First-principles data

compound	system	functional	distance from P to its nearest bonded C neighbour [Å]	d_max(P–C) [Å]
gaseous triethylphosphine (PEt3)	P atom (bonded to 3 C), in the isolated-molecule limit	r2SCAN+rVV10	1.85	1.86